First-principles data

Si: silicon with 1 Pd and 2 H added, and 1 Si removed, in charge state −1, structure b4d313 was studied in PBEsol, where its relative energy (starting structure = 0) equals 0.30 eV.